Calculations on Na3USe4 (Cmmm) with r2SCAN+rVV10 yield an electron density of states mass of 6.0 m_e, an effective density of conduction states at 300 K of 3.7e+20 per cm³, a distance to the next conduction band of its spin of 0.03 eV, a hole mass of 3.4 m_e, a hole density of states mass of 8.3 m_e and an effective density of valence states at 300 K of 6e+20 per cm³. With DFT-r2SCAN, we obtain for Ti$_{6}$Ge$_{2}$Sb (P-62m, no. 189) a plasma frequency of 2.08 eV, a rms Fermi velocity of 2.56 ×10⁵ m/s, a resistivity times mean free path of 31.1 ×10⁻¹⁶ Ω m², a lowest plasma frequency of 1.46 eV, a highest plasma frequency of 2.94 eV and a resistivity times mean free path along best axis of 15.8 ×10⁻¹⁶ Ω m². Calculations on ScHf5Zr3 (P63/mcm) with DFT-r2SCAN yield a nearest neighbours (Hf–Zr) of 2.82 Å, a nearest neighbours (Hf–Hf) of 3.12 Å and a nearest neighbours (Sc–Sc) of 3.12 Å. Calculations on AgPuSnCl$_{6}$ (P-31c, no. 163) with r2SCAN+U yield a site moments (Pu) of 4.73 μB. Calculations on MgFeF4 (C2/c) with r2SCAN+U yield a mean Bader charge (Mg) of 1.80 e, a mean Bader charge (Fe) of 1.62 e and a mean Bader charge (F) of -0.85 e. Calculations on MoRh2Pd (Pmmn) with DFT-r2SCAN yield a mean Bader charge (Mo) of 1.03 e, a mean Bader charge (Rh) of -0.34 e and a mean Bader charge (Pd) of -0.36 e. Calculations on BaCuMg$_{2}$S$_{4}$ (Cmcm, no. 63) with DFT-r2SCAN yield a plasma frequency of 1.74 eV, a rms Fermi velocity of 2.12 ×10⁵ m/s, a resistivity times mean free path of 36.3 ×10⁻¹⁶ Ω m², a lowest plasma frequency of 0.83 eV, a highest plasma frequency of 2.49 eV and a resistivity times mean free path along best axis of 18.0 ×10⁻¹⁶ Ω m². Calculations on Cs4PaSe4 (I-42m) with r2SCAN+rVV10 yield an electron density of states mass of 20 m_e, an effective density of conduction states at 300 K of 2.2e+21 per cm³, a distance to the next conduction band of its spin of 0.00 eV, a distance to the conduction bottom of the other spin of 0.56 eV, a hole mass of 27 m_e and a hole density of states mass of 12 m_e. Calculations on Ni$_{2}$RuGa$_{3}$ (P4/mmm, no. 123) with DFT-r2SCAN yield a calculated band gap of 0.00 eV. With DFT-r2SCAN, we obtain for BaPdCu2Ga4 (R-3m) an electrons per atom (filled shells, Ga 4s) of 1.3, a band centre from the Fermi level (filled shells, Ga 4s) of -6.28 eV, an electrons per atom (filled shells, Ga 4p) of 2.4 and a band centre from the Fermi level (filled shells, Ga 4p) of -3.34 eV. Calculations on Zr$_{4}$SnS$_{8}$ (R-3m, no. 166) with DFT-r2SCAN yield a volume of 24.2 Å³ per atom. Calculations on Li$_{2}$TlMnBr$_{6}$ (R-3, no. 148) with DFT-HSE06 yield a sizes of the largest moments within atomic spheres (Mn) of 4.50 μB.